HSE06+D3(BJ) gives rock-salt HgO in Fm-3m a density of states within about 0.2 eV of the Fermi level of 0.263 states/eV per atom and a mean Fermi velocity of 3.230 10⁵ m/s.